monoclinic zirconia, H_O, 3-fold O site, q = +1, 1e20 cm⁻³ defects, no phonon-carrier scattering, isotropic average by HSE06 (partly with r2SCAN force constants) + T-matrix and Boltzmann transport (remark: the same calculation in r2SCAN missed its lab check on dopants that give free carriers; the defect's scattering is probably a little low; the host's anharmonic force constants fit less well than usual) -> drop in κ_lat at T = 300 K 5.8 %, defect contribution to the thermal resistivity at 300 K 5.8 m K/kW
rutile SnO2 [P42/mnm], Cu on Sn's site, charge -1, 2 unpaired electrons, no free-carrier scattering, 1e20 defects/cm³, averaged over directions by r2SCAN + T-matrix and Boltzmann transport (remark: this method missed its lab check on dopants that give free carriers; the defect's scattering is probably a little low; leaves out scattering by the defect's spin or reorientation) -> drop in κ_lat at T = 300 K 14 %, defect contribution to the thermal resistivity at 300 K 3.6 m K/kW
zinc-blende silicon carbide, Li_C, charge state +1, 2 unpaired electrons, off-site Li resembling a vacancy-interstitial pair, free-carrier scattering neglected, defect concentration 1 × 10²⁰ cm⁻³ by r2SCAN + T-matrix and Boltzmann transport (remark: this method missed its lab check on dopants that give free carriers; the defect's scattering is probably a little low; leaves out scattering by the defect's spin or reorientation; may not be converged in the phonon mesh; rough, as a distortion around the defect is nearly unstable) -> drop in κ_lat at T = 300 K 79 %, defect contribution to the thermal resistivity at 300 K 7.4 m K/kW
zinc selenide, B_Se, defect conc. 1E20/cm3, q = -1, 2 unpaired e⁻, excl. free-carrier scattering by PBEsol (partly with r2SCAN force constants) + T-matrix and Boltzmann transport (remark: the same calculation in r2SCAN missed its lab check on dopants that give free carriers; the defect's scattering is probably a little low; leaves out scattering by the defect's spin or reorientation; from a small supercell, whose images affect the defect strongly) -> drop in κ_lat at T = 300 K 25 %, defect contribution to the thermal resistivity at 300 K 18 m K/kW
ZnInGaO4 [R3m], Na on In's site, ordered model, neutral, 1e20 defects/cm³, averaged over directions by PBEsol (partly with r2SCAN force constants) + T-matrix and Boltzmann transport (remark: the same calculation in r2SCAN missed its lab check; the real, disordered material conducts heat much less well; probably a little high, from the phonon mesh) -> drop in κ_lat at T = 300 K 34 %, defect contribution to the thermal resistivity at 300 K 22 m K/kW